r²SCAN predicts that the (101) surface of U2O2Te in I4/mmm (outermost layer half a layer of Te, subsurface O) has a vacuum work function of 3.40 eV.

HSE06 predicts that Ca vacancy in Ca2PtSnO6 in P21/c (remark: further charges may be stable) has a (2−/1−) level relative to the valence band maximum of 0.64 eV and a (2−/1−) level's depth below the conduction band minimum of 2.12 eV.

r²SCAN with HSE06 band edges predicts that a C_O center in Pb(OH)I in Pnma (in equilibrium with the phases into which the crystal would decompose) (remark: further charges may be stable) has a defect formation energy ΔHD,q (q = -2, EF = EV) of 9.18 eV.

HSE06 predicts that the Ga_Ti–Mg_Ti center in rutile TiO2 (remark: sensitive to the host's soft mode) has a μ_spin(q = -3) of 0 Bohr magnetons.

HSE06 predicts that the B_Si–Cu_i center in α-quartz SiO2 in P3221 has a metastable (1−/0) level relative to the valence band maximum of 7.15 eV and a metastable (1−/0) level's depth below the conduction band minimum of 0.64 eV.

r²SCAN with HSE06 band edges gives a V_O center in Sr2In2O5 in C2/m (site 2a at 0 0 0, in the growth that favours it most) a defect formation energy ΔHD,q (q = +2, EF = EV) of -4.00 eV.

r²SCAN on a learned potential's paths gives F migration by the interstitial mechanism in cubic perovskite RbHgF3 in Pm-3m (charge: -1, path: the easiest) a migration barrier of 0.08 eV.

r²SCAN with HSE06 band edges predicts that a V_Zn center in LiNbO3-type ZnTiO3 in R3c has a number of unpaired electrons (q = +3) of 1, a number of unpaired electrons (q = +2) of 0.00 and a number of unpaired electrons (q = -2) of 0.00.